First-principles data

PBEsol on HSE06 geometries gives Ge on Zr's site next to Si on Zr's site in monoclinic ZrO2 (P21/c) (charge -1, spin 1/2, about C1 symmetry, nucleus: O with 3 Zr at 2.15 to 2.29 Å and 1 Ge at 2.36 Å, 2.36 Å from the atom with the most spin) (remark: this charge is never the stable one) an isotropic ¹⁷O hyperfine coupling a of -45.5 MHz, an axial ¹⁷O hyperfine coupling b (A∥ = a + 2b) of -13.2 MHz, a quadrupole coupling eQVzz/h of ¹⁷O of 1.05 MHz and a net spin on the atom (in its Voronoi cell) of 0.098 electrons.